Calculated properties

- B-doped diamond (C) with a dopant concentration of 10^20.05 cm⁻³, annealed at 600 °C after growth at 800 °C and a hydrogen pressure of 10^−1 bar: r2SCAN (remark: hydrogen from H2 or its compound with the anion, whichever gives it the lower chemical potential) log10 of the p-type carrier density in 1/cm³ 19.73, log10 of the solid solubility limit in atoms/cm³ 18.31, supersaturation of the dopant 0.761 eV